Al(SO4)F [C2/c], holes
functional: HSE06+SOC
thermopower S with 1e+18 carriers/cm³ at 600 K: 780 μV K⁻¹
thermopower S with 1e+19 carriers/cm³ at 600 K: 582 μV K⁻¹
thermopower S with 1e+20 carriers/cm³ at 600 K: 385 μV K⁻¹
thermopower S with 1e+21 carriers/cm³ at 600 K: 196 μV K⁻¹

Ag2Ga2GeO6 [C2/m], electrons
functional: r²SCAN+SOC
thermopower S with 1e+18 carriers/cm³ at 600 K: -471 μV K⁻¹
thermopower S with 1e+19 carriers/cm³ at 600 K: -277 μV K⁻¹
thermopower S with 1e+20 carriers/cm³ at 600 K: -109 μV K⁻¹

HgCd2O3 [R-3m], electrons
functional: r²SCAN+SOC
remark: The undoped crystal's own electrons and holes change the coefficient by 10 μV/K or more up to 10¹⁸ per cm³ at 600 K and up to 10¹⁹ at 900 K, and the second set's often at heavier doping and lower temperature too. Those values hang on the gap, and on giving electrons and holes the same relaxation time. r2SCAN usually makes a gap too narrow. HSE06 gives these bands a gap of 1.35 eV
thermopower S with 1e+18 carriers/cm³ at 600 K: -268 μV K⁻¹
thermopower S with 1e+19 carriers/cm³ at 600 K: -193 μV K⁻¹
thermopower S with 1e+20 carriers/cm³ at 600 K: -64 μV K⁻¹

CoAsO4 [I41md], electrons
functional: HSE06+SOC
thermopower S with 1e+18 carriers/cm³ at 600 K: -497 μV K⁻¹
thermopower S with 1e+19 carriers/cm³ at 600 K: -304 μV K⁻¹
thermopower S with 1e+20 carriers/cm³ at 600 K: -149 μV K⁻¹
thermopower S with 1e+21 carriers/cm³ at 600 K: -112 μV K⁻¹

W2NiB2 [Immm], electrons
functional: HSE06+SOC
thermopower S with 1e+18 carriers/cm³ at 600 K: 0 μV K⁻¹
thermopower S with 1e+19 carriers/cm³ at 600 K: -1 μV K⁻¹
thermopower S with 1e+20 carriers/cm³ at 600 K: -11 μV K⁻¹
thermopower S with 1e+21 carriers/cm³ at 600 K: -61 μV K⁻¹

LaScGeO5 [C2/c], holes
functional: HSE06+SOC
thermopower S with 1e+18 carriers/cm³ at 600 K: 814 μV K⁻¹
thermopower S with 1e+19 carriers/cm³ at 600 K: 616 μV K⁻¹
thermopower S with 1e+20 carriers/cm³ at 600 K: 419 μV K⁻¹
thermopower S with 1e+21 carriers/cm³ at 600 K: 235 μV K⁻¹

Ga2SiSe [I-42d], holes
functional: HSE06+SOC
thermopower S with 1e+18 carriers/cm³ at 600 K: 642 μV K⁻¹
thermopower S with 1e+19 carriers/cm³ at 600 K: 445 μV K⁻¹
thermopower S with 1e+20 carriers/cm³ at 600 K: 257 μV K⁻¹
thermopower S with 1e+21 carriers/cm³ at 600 K: 104 μV K⁻¹

Y2BeO4 [Pnma], holes
functional: HSE06+SOC
thermopower S with 1e+18 carriers/cm³ at 600 K: 755 μV K⁻¹
thermopower S with 1e+19 carriers/cm³ at 600 K: 557 μV K⁻¹
thermopower S with 1e+20 carriers/cm³ at 600 K: 361 μV K⁻¹
thermopower S with 1e+21 carriers/cm³ at 600 K: 182 μV K⁻¹